crystal & space group & method & volume [Å³ per atom] \\
\hline
YZnSn2 & P4/nmm, #129 & r2SCAN+rVV10 & 23 \\